DFT (r2SCAN) predicts that TaWRe (space group P4mm) has a calculated density of 18.94 g/cc, a signed distance to the hull of all other phases (positive above) of 23 meV per atom, an atomization energy per atom of 8.14 eV atom⁻¹ and an electronic density of states at the Fermi level N(E_F) of 0.41 per eV per atom.
DFT-PBE gives RbAu (space group F-43m) a calculated density of 3.75 g/cc and an atomization energy per atom of 2.07 eV atom⁻¹. Experimentally, RbAu (CsCl type, Pm-3m) has a density of 6.78 g/cm³.